First-principles data

* monoclinic NbV3B4 [No. 8]: AM05 (remark: doubtful: it includes the strain energy of another functional's geometry) formation energy -0.86 eV per atom
* monoclinic Li8Ba2Bi3Sb [No. 6]: GGA-PBEsol formation energy -0.73 eV per atom
* Y3Si4 [Cmcm]: GGA-PBEsol formation energy -0.82 eV per atom
* monoclinic BaIrRhGa5 [No. 12]: vdW-DF3-opt2 (remark: doubtful: it includes the strain energy of another functional's geometry) formation energy -0.52 eV per atom